Simulation summary

1. H2S adsorbed on bare Al(111), coverage 0.91 per nm², intact: rev-vdW-DF2 (remark: the same calculation in r2SCAN+rVV10 missed its lab check) energy of adsorption, negative when adsorption is favorable -0.30 eV
2. GaMe3 adsorbed on Si(111), with one Cl on each top Si atom, undissociated, 0.87 molecules/nm²: rev-vdW-DF2//r²SCAN+rVV10 (remark: not checked against measurements) energy of adsorption, negative when adsorption is favorable -0.34 eV
3. HF adsorbate on non-crystalline HfO2 with an areal density of 6.7 OH groups per nm², undissociated, 0.84 molecules/nm²: RPBE-D3//r²SCAN+rVV10 (remark: not checked against measurements; partly dissociated, with a bond stretched by over 18%; one small patch, and a learned potential made the glass; at best metastable, as a reacted form is lower in r2SCAN+rVV10) energy of adsorption, negative when adsorption is favorable -0.76 eV
4. CH3Cl(ads) on Al3Ti(110) with Al termination: rev-vdW-DF2 (remark: this method missed its lab check) Ead (negative = bound) -0.32 eV, energy of formation from CH4(g), HCl(g) and H2(g) 0.53 eV